Computed values

One HF molecule in non-crystalline GeS2 (at one cell's lowest site, centred 3.19 Å from the nearest atom of the undisturbed glass, closest contact H to S 2.21 Å, at rest) was studied in r²SCAN+rVV10 (remark: a learned potential made the glass), where its ω_harm of the guest (highest mode, fixed host) equals 3540 cm-1, its 2nd highest guest harmonic frequency in the frozen-host approximation equals 600 cm-1, its 3rd highest harmonic normal-mode frequency of the gas species with the glass network fixed equals 480 cm-1, its rigid-host harmonic frequency ω of guest mode 4 (in descending order of frequency) equals 130 cm-1, its rigid-host harmonic frequency ω of guest mode 5 (in descending order of frequency) equals 80 cm-1 and its rigid-host harmonic frequency ω of guest mode 6 (in descending order of frequency) equals 50 cm-1.
An I atom (bonded to 3 Co of the surface; one of 4 alike) of reacted SiI4 (split into Si (on Co) and 4 × I (on Co)) on Co(0001) (clean surface) (coverage 1.19 per nm²) was studied in RPBE ΔSCF on r²SCAN+rVV10 geometries (remark: its lab check passed, but had no case like this; other products may be lower), where its I 3d5/2 core-level binding energy relative to EF (calibrated against one experimental peak) equals 619.53 eV.
Within one-shot HSE06 on r²SCAN+rVV10 orbitals and geometries, a freestanding ZrO2 membrane with (001) faces and 6 cation layers, derived from the monoclinic P21/c polymorph (2×1 cell, bare, doped with 1 Nb for Zr and 1 N for O per 54 Å² cell, dopants in the middle layers) (remark: not checked against measurements; the k-mesh can miss a band edge) is found to have an ionization potential (IP) at the face with the higher vacuum level of 8.73 eV, an ionisation potential referenced to the lower of the two faces' vacuum levels of 8.56 eV, an electron affinity (EA) at the higher-vacuum-level face of 3.91 eV, an electron affinity relative to the lower of the film's two vacuum levels of 3.74 eV and a calculated VBM–CBM gap (counting any surface states) of 4.82 eV.
A pair made of Y incorporated on the Hf sublattice and Ti incorporated on the Hf sublattice in zircon-type HfSiO4 (charge -1, atom: Ti with 8 O at 1.98 to 2.37 Å, part of the defect) was studied in r2SCAN, where its ground-state Bader charge of Ti equals 2.39 e.
(V_O + H) near the interface of amorphous SiO2 with overlying orthorhombic Hf0.5Zr0.5O2(100) (5.7 Å into the amorphous SiO2 from interface 1) was studied in HISS (remark: one site in one model; includes a wider rearrangement of the stack; the passivant doesn't stay bonded at the defect; not checked against measurements), where its binding energy (positive if bound) relative to a free H atom (Fermi level at the VBM of orthorhombic Hf0.5Zr0.5O2) equals 4.73 eV.
An O atom (neighbours Ga at 1.86 Å (which has 4 O), Ga at 1.89 Å (4 O), Ga at 1.95 Å (3 O); 3.18 Å from the defect) at an O vacancy (charge 0; the missing O was bonded to 2 Ga and 1 Zn; nearest metals Zn at 1.6 Å, Ga at 1.7 Å, Ga at 2.4 Å, Ga at 3.1 Å and Ga at 3.2 Å) in amorphous GaZnO_x (Ga/Zn = 2/1) (1 eV broadening, energy scale calibrated to ZnO's measured peak) was studied in r²SCAN with half a core hole (remark: not checked against measurements; a learned potential made the glass), where its O K-edge σ_abs at peak 1 of 2 equals 1.47 Mb and its O K-edge absorption cross section at the 2nd of 2 peaks equals 0.43 Mb.
An In atom (bonded to 5 O at 2.07 to 2.22 Å) in amorphous InZnO_x (In/Zn = 5/1) (defect-free, quenched sample 4) was studied in HSE06 on r²SCAN geometries (remark: such values missed their lab check, which had only other elements; a learned potential made the glass; the sign means little, as η is near 1), where its ¹¹⁵In C_Q equals 215 MHz.
Within transition-state theory on rev-vdW-DF2 with r²SCAN+rVV10's prefactor, a single Cr adatom on monolayer WSe2 (remark: the same calculation in r2SCAN+rVV10 missed its lab check on barriers; a closer site of lower spin may have been missed; only a scale, as the barrier is under 3 kT) is found to have a hop frequency per pathway in the easiest direction at 400 °C of 2.9e+11 s⁻¹.